{"compound": "amorphous SiO2 with 1.4 free OH per nm²", "system": "ligand transfer O* + PF5 → O-PF4* + F*, which hands F to a top Si atom (originally bonded to 4 O), 1.45 nm² cell", "method": "RPBE//r²SCAN+rVV10", "remark": "not checked against measurements; one patch of a glass that a learned potential made; the site is in a strained three-membered ring; the surface is metastable, as it has a lower form", "activation energy from the adsorbed state [eV]": 0.56, "transition-state energy vs. reactants at infinite separation [eV]": 0.87, "overall activation barrier (maximum energy increase from any state to a subsequent one) [eV]": 0.87}